We ran r²SCAN+rVV10 on a neutral O vacancy in NaFe2(AsO4)(SO4)2 (space group P-1) and found that its net magnetic moment of the vacancy supercell relative to the pristine supercell is 0.00 μB.